{"formula": "amorphous gallium zinc oxide with an atomic Ga:Zn ratio of 5:1", "case": "O atom (bonded to 2 Ga and 1 Zn; 3.89 Å from the defect) at interstitial H (charge -1; as a hydroxyl; nearest metals Zn at 2.5 Å, Ga at 2.5 Å, Ga at 2.6 Å, Ga at 2.6 Å and Ga at 2.8 Å)", "xc": "LAK on r2SCAN geometries", "remark": "such values missed their lab check; a learned potential made the glass; metals trap two of the electrons", "quadrupole coupling C_Q of ¹⁷O [MHz]": 5.10}
{"formula": "amorphous In-Ga-Zn oxide (In:Ga:Zn = 2:1:3)", "case": "O atom (bonded to 2 In and 2 Zn; 2.83 Å from the defect) at an O vacancy (charge +2; the missing O was bonded to 2 In and 1 Zn; nearest metals Zn at 2.3 Å, In at 2.3 Å, In at 2.8 Å, In at 3.1 Å and In at 3.2 Å)", "xc": "DFT (r2SCAN)", "remark": "such values missed their lab check; a learned potential made the glass", "quadrupole coupling C_Q of ¹⁷O [MHz]": 4.06, "field-gradient asymmetry η": 0.61}
{"formula": "amorphous gallium zinc oxide with an atomic Ga:Zn ratio of 2:1", "case": "O atom (bonded to 3 Ga; 3.07 Å from the defect) at interstitial H (charge -1; as a hydroxyl; nearest metals Ga at 2.4 Å, Zn at 2.7 Å, Ga at 2.7 Å, Ga at 3.0 Å and Zn at 3.1 Å)", "xc": "HSE06 on r2SCAN geometries", "remark": "such values missed their lab check; a learned potential made the glass; metals trap two of the electrons", "quadrupole coupling C_Q of ¹⁷O [MHz]": 4.34}
{"formula": "amorphous mixed oxide of indium, gallium and zinc in the atomic proportions 3:2:1", "case": "O atom (bonded to 2 In and 2 Zn at 1.93 to 2.29 Å) (the lower in coupling of 2 such), pristine, quenched model 7", "xc": "HSE06 on r2SCAN geometries", "remark": "such values missed their lab check; a learned potential made the glass; the sign means little, as η is near 1", "quadrupole coupling C_Q of ¹⁷O [MHz]": -2.65}
{"formula": "amorphous mixed oxide of indium, gallium and zinc in the atomic proportions 1:4:1", "case": "O atom (bonded to 3 Ga; 2.68 Å from the defect) (the higher in coupling of 2 such) at an O vacancy holding one H (charge +1; as H on metal; the missing O was bonded to 1 In and 2 Ga; nearest metals Ga at 1.8 Å, Ga at 1.9 Å, In at 2.4 Å, Ga at 3.2 Å and Ga at 3.5 Å)", "xc": "HSE06 on r2SCAN geometries", "remark": "such values missed their lab check; a learned potential made the glass", "quadrupole coupling C_Q of ¹⁷O [MHz]": 6.27}
{"formula": "amorphous indium gallium oxide with an atomic In:Ga ratio of 1:2", "case": "O atom (bonded to 2 In and 1 Ga; 3.47 Å from the defect) at interstitial H (charge -1; as H on metal; nearest metals Ga at 1.5 Å, Ga at 2.8 Å, Ga at 3.0 Å, Ga at 3.3 Å and In at 3.4 Å)", "xc": "LAK on r2SCAN geometries", "remark": "such values missed their lab check; a learned potential made the glass; usually not the lowest form at this charge", "quadrupole coupling C_Q of ¹⁷O [MHz]": 4.59}
{"formula": "amorphous gallium zinc oxide with an atomic Ga:Zn ratio of 1:1", "case": "O atom (bonded to 2 Ga and 1 Zn at 1.85 to 1.98 Å), pristine, quenched model 8", "xc": "DFT (r2SCAN)", "remark": "such values missed their lab check; a learned potential made the glass", "quadrupole coupling C_Q of ¹⁷O [MHz]": 3.84, "field-gradient asymmetry η": 0.76}
{"formula": "amorphous Ga-Zn oxide (Ga:Zn = 1:5)", "case": "O atom (bonded to 1 Ga and 3 Zn; 3.49 Å from the defect) at an O vacancy holding one H (charge -1; as H on metal; the missing O was bonded to 1 Ga and 3 Zn; nearest metals Zn at 1.6 Å, Zn at 2.2 Å, Zn at 2.2 Å, Ga at 2.3 Å and Zn at 3.3 Å)", "xc": "DFT (r2SCAN)", "remark": "such values missed their lab check; a learned potential made the glass; it may ionize in a larger cell; metals trap two of the electrons, and in HSE06 such forms are almost never as stable as charge +1; the sign means little, as η is near 1", "quadrupole coupling C_Q of ¹⁷O [MHz]": 2.12, "field-gradient asymmetry η": 0.99}
{"formula": "amorphous mixed oxide of indium, gallium and zinc in the atomic proportions 1:1:4", "case": "O atom (bonded to 1 Ga and 2 Zn; 3.17 Å from the defect) at an O vacancy holding one H (charge -1; as H on metal; the missing O was bonded to 2 Ga and 2 Zn; nearest metals Zn at 1.3 Å, Ga at 1.9 Å, Ga at 2.4 Å, Zn at 2.5 Å and Zn at 2.9 Å)", "xc": "DFT (r2SCAN)", "remark": "such values missed their lab check; a learned potential made the glass; metals trap two of the electrons, and in HSE06 such forms are almost never as stable as charge +1", "quadrupole coupling C_Q of ¹⁷O [MHz]": 5.49, "field-gradient asymmetry η": 0.39}
{"formula": "amorphous indium gallium oxide with an atomic In:Ga ratio of 1:5", "case": "O atom (bonded to 3 Ga; 2.93 Å from the defect) at an O vacancy holding one H (charge -1; as H on metal; the missing O was bonded to 1 In and 2 Ga; nearest metals Ga at 1.6 Å, Ga at 2.0 Å, In at 2.2 Å, Ga at 3.3 Å and Ga at 3.3 Å)", "xc": "DFT (r2SCAN)", "remark": "such values missed their lab check; a learned potential made the glass; metals trap two of the electrons, and in HSE06 such forms are almost never as stable as charge +1", "quadrupole coupling C_Q of ¹⁷O [MHz]": 5.58, "field-gradient asymmetry η": 0.16}
{"formula": "amorphous In-Ga oxide (In:Ga = 2:1)", "case": "O atom (bonded to 2 In and 2 Ga at 1.97 to 2.38 Å), defect-free, quenched sample 8", "xc": "DFT (r2SCAN)", "remark": "such values missed their lab check; a learned potential made the glass", "quadrupole coupling C_Q of ¹⁷O [MHz]": 3.16, "field-gradient asymmetry η": 0.63}
{"formula": "amorphous mixed oxide of indium, gallium and zinc in the atomic proportions 2:3:1", "case": "O atom (bonded to 1 In and 2 Ga; to 2 In and 1 Ga without the defect; 3.29 Å from the defect) at an O vacancy holding two H (charge +2; as one H on metal and a hydroxyl; the missing O was bonded to 2 In and 2 Ga; nearest metals Ga at 1.9 Å, Ga at 2.4 Å, In at 2.5 Å, In at 3.0 Å and In at 3.4 Å)", "xc": "DFT (r2SCAN)", "remark": "such values missed their lab check; a learned potential made the glass", "quadrupole coupling C_Q of ¹⁷O [MHz]": 4.67, "field-gradient asymmetry η": 0.82}
{"formula": "amorphous indium zinc oxide with an atomic In:Zn ratio of 1:2", "case": "O atom (bonded to 3 In and 1 Zn; 3.96 Å from the defect) at an O vacancy holding one H (charge -1; as H on metal; the missing O was bonded to 4 Zn; nearest metals Zn at 1.8 Å, Zn at 1.8 Å, Zn at 2.0 Å, Zn at 2.1 Å and Zn at 2.9 Å)", "xc": "LAK on r2SCAN geometries", "remark": "such values missed their lab check; a learned potential made the glass; it may ionize in a larger cell; metals trap two of the electrons, and in HSE06 such forms are almost never as stable as charge +1", "quadrupole coupling C_Q of ¹⁷O [MHz]": -1.92}
{"formula": "amorphous mixed oxide of indium, gallium and zinc in the atomic proportions 4:1:1", "case": "O atom (bonded to 3 In and 1 Zn; 3.38 Å from the defect) at interstitial H (charge -1; as H on metal; nearest metals Ga at 1.6 Å, In at 2.0 Å, In at 3.1 Å, In at 3.3 Å and In at 3.4 Å)", "xc": "HSE06 on r2SCAN geometries", "remark": "such values missed their lab check; a learned potential made the glass; usually not the lowest form at this charge; includes a lasting rearrangement of the glass", "quadrupole coupling C_Q of ¹⁷O [MHz]": -2.55}
{"formula": "amorphous mixed oxide of indium, gallium and zinc in the atomic proportions 1:2:1", "case": "O atom (bonded to 2 Ga and 1 Zn; 2.55 Å from the defect) at an O vacancy holding two H (charge 0; as two H on metals; the missing O was bonded to 2 Ga and 1 Zn; nearest metals Zn at 1.7 Å, Ga at 1.9 Å, Ga at 2.1 Å, Ga at 3.1 Å and Zn at 3.3 Å)", "xc": "HSE06 on r2SCAN geometries", "remark": "such values missed their lab check; a learned potential made the glass", "quadrupole coupling C_Q of ¹⁷O [MHz]": 6.25}
{"formula": "amorphous gallium zinc oxide with an atomic Ga:Zn ratio of 1:2", "case": "O atom (bonded to 2 Ga and 1 Zn; 3.29 Å from the defect) at interstitial H (charge -1; as H on metal; nearest metals Zn at 1.6 Å, Zn at 2.0 Å, Zn at 2.7 Å, Zn at 2.9 Å and Zn at 3.0 Å)", "xc": "HSE06 on r2SCAN geometries", "remark": "such values missed their lab check; a learned potential made the glass; usually not the lowest form at this charge; includes a lasting rearrangement of the glass", "quadrupole coupling C_Q of ¹⁷O [MHz]": 4.19}